Calculated properties

crystal; symmetry; method; remark; calculated bandgap [eV]
Ho2PmLi3Te6; No. 12; DFT-HSE06; 4f levels left out; 1.48
ZnRh2Ni; No. 119; DFT-r2SCAN; -; 0.00
Pb3Pt2PdLa3; No. 189; DFT-r2SCAN; -; 0.00
ordered SnSe0.5S0.5; No. 31; DFT-HSE06; -; 1.04
SnPO4F; No. 62; DFT-HSE06; -; 4.96
VSn2Sr3O9; No. 12; DFT-HSE06; -; 3.00
RuTl2NaF6; No. 225; DFT-HSE06; -; 2.69
C4H4N2O10V4Zn; No. 63; r2SCAN+rVV10; -; 0.78
Cs2CaCrI6; C2/m; DFT-HSE06; -; 2.36
ThAgRbSe3; No. 63; DFT-HSE06; -; 2.77
K6IrF12; R-3; DFT-HSE06; -; 0.00
VAg5S4F2; No. 38; DFT-HSE06; -; 1.11
Ti2PaCeO8; No. 82; DFT-r2SCAN; -; 0.06
Al4Ga3W2; No. 12; DFT-r2SCAN; -; 0.00
ordered Bi2Te2.5S0.5; No. 8; DFT-HSE06; -; 0.85
Al2CaC2; No. 164; DFT-HSE06; -; 1.59
C14H11N3O2S; P-1; DFT-HSE06; -; 2.76
Li4GdOsO6; C2; DFT-HSE06; -; 2.82
Al3ZnPd4Y2; No. 115; DFT-r2SCAN; -; 0.00
IrMnO4; No. 14; r2SCAN+U; -; 0.00
LaH2I; P-3m1; DFT-HSE06; -; 2.90
PdCo2CsBr8; No. 148; DFT-HSE06; -; 1.01
LaCuO3; Ama2; DFT-HSE06; -; 2.43
GaZn2SrSi; No. 107; DFT-r2SCAN; -; 0.00
AgBS2; No. 15; DFT-HSE06; -; 2.40
PtPd12Fe6; No. 148; DFT-r2SCAN; -; 0.00
Ag2Ca; No. 191; DFT-r2SCAN; -; 0.00
RbLi3Cd4F12; Im-3; DFT-r2SCAN; -; 4.28
Sc8As4S3; C2/m; DFT-r2SCAN; -; 0.00
K2Ba(SO4)2; R-3m; DFT-HSE06; -; 7.81
CaNi3(CO3)4; R32; DFT-HSE06; -; 5.06
ZnCoTiP3O12; No. 161; DFT-HSE06; -; 3.07